Simulation summary

Sr2Fe2OSe2F2 (I4/mmm, #139)
functional: OFR2
calculated bandgap energy: 0.00 eV

Na2PdH4 (I4/mmm, #139)
functional: HSE06
calculated bandgap energy: 3.48 eV

CaAu2Si (R-3m)
functional: BEEF-vdW
calculated bandgap energy: 0.00 eV

VRu3 (Pm-3m)
functional: HISS
calculated bandgap energy: 0.00 eV

KRb2BP2 (I4/mmm, #139)
functional: HSE06
calculated bandgap energy: 1.84 eV

Ag8CuNi (Cmmm, #65), +3% biaxial strain in the (001) plane, other dimensions held
functional: HSE06
calculated bandgap energy: 0.00 eV

Tl2H2TeSe (P-1, #2)
functional: HISS
calculated bandgap energy: 1.16 eV

GeNb3C3Sn (Pmm2, #25), +1.5% biaxial strain in the (001) plane
functional: HSE12s
calculated bandgap energy: 0.00 eV